Calculated properties

At the r2SCAN level, oxygen vacancy in TaN(001)/a-Al2O3/TaN(001) stack with oxygen content raised by 4.8 atoms per nm² (5.9 Å from the electrode's outer plane at interface 1, in the amorphous Al2O3, at a site bonded to 3 Al, 8.0×10¹³ per cm²) (remark: one site in one model; includes a wider rearrangement of the stack; not checked against measurements) shows a defect formation energy at the electrode Fermi level, referenced to O2 molecules of 6.79 eV, an oxygen scavenging energy of this site, with the O ending as an interstitial in the electrode interior (negative = favorable) of 5.80 eV and a relocation energy of oxygen from this site to the nearest interface (negative if favorable) of 3.90 eV.